Calculated properties

rev-vdW-DF2 predicts that Al(CH3O)I2 adsorbed on Al-terminated Al3Ta(110) has a shortest interfacial Al–Ta bond, adsorbate Al to surface Ta of 2.71 angstrom, a shortest bond from adsorbate Al to surface Al of 2.79 angstrom, a shortest interfacial O–Al bond, adsorbate O to surface Al of 1.89 angstrom, a shortest interfacial I–Al bond, adsorbate I to surface Al of 2.91 angstrom, a carbon–hydrogen bond length in the adsorbate of 1.10 angstrom and an aluminum–oxygen bond length in the adsorbate of 1.85 angstrom.